| Compound | Space group | Functional | Volume [Å³ per atom] |
|---|---|---|---|
| KYAg₈ | C2/m | PET-OMAD-S (machine-learned potential) | 21.0 |